{"formula": "Ca3Pt2", "sg": "#148", "xc": "r²SCAN+rVV10", "ρ [g/cm³]": 6.90, "E_compound − E_competing phases [meV per atom]": -24, "cohesive energy (E_coh) [eV/atom]": 4.64, "density of states at the Fermi energy [per eV per atom]": 0.37}